First-principles data

1. alpha-alumina (R-3c), Al-site Ca adjacent to an interstitial H atom, charge +2, spin 1, about C1 symmetry, nucleus: O with 4 Al at 1.88 to 2.12 Å and 1 O at 2.14 Å, 7.11 Å from the atom with the most spin: HSE06 PAW-sphere p spin population of the atom 0.396 electrons